Calculated properties

crystal & symmetry & system & theory & remark & result \\
\hline
Ca₂YAgSe₄ & No. 10 & - & LDA & - & volume per atom 23.3 A^3/atom \\
Ti₂TaSn & No. 123 & (110) face, 7.2 Å thin film & PET-OMat-S (machine-learned potential) & - & specific surface energy 1.61 J/m^2 \\
Ba3Sr2In4 & P-3m1 & (10-11) surface, 18.4 Å film & optPBE-vdW & doubtful: it includes the strain energy of another functional's geometry & specific surface energy 0.65 J/m^2 \\
Rh₂CuGe & No. 225 & Ir_Rh defect, 1 out of 16 & PBEsol & - & near-Fermi-level density of states (DOS, window half-width ≈ 0.4 eV) 0.442 states/eV per atom \\
HfTa₅C₆ & No. 12 & neutral Cᵢ defect, 36-atom simulation cell & HSE06 & - & near-Fermi-level density of states (DOS, window half-width ≈ 0.4 eV) 0.220 states/eV per atom \\
Sc₂FeCo₃ & No. 166 & Ni_Fe defect, 1 out of 4 & HSE06 & - & near-Fermi-level density of states (DOS, window half-width ≈ 0.4 eV) 0.402 states/eV per atom; spin polarisation near the Fermi level -26.33 %; total spin moment per cell 19.54 μB; maximum atom-resolved spin moment 2.953 μB \\
Pt₅In & - & (010)-cut slab, t ≈ 12 Å, outermost Pt atoms replaced with Ni & r2SCAN & - & magnetization M 0.30 μ_B/atom \\
MgSc₂Au₄Al & No. 166 & - & HSE03 & - & near-Fermi-level density of states (DOS, window half-width ≈ 0.4 eV) 0.393 states/eV per atom \\
Ba₂CuBiO₆ & No. 139 & neutral V_Bi defect, 40-site supercell, all Δμ = 0 relative to the elemental phases & PBEsol & doubtful & defect formation energy 6.99 eV \\
Sc₃Ti₃Zn₇ & No. 160 & - & PBEsol & - & formation enthalpy -0.20 eV atom⁻¹ \\
Rh₅Cu & No. 12 & - & HSE06 & - & computed bandgap energy 0.00 eV \\
zircon (ZrSiO₄) & - & Ag_Si defect, 1 out of 6 & TM & doubtful: it includes the strain energy of another functional's geometry & substitutional energy 12.05 eV \\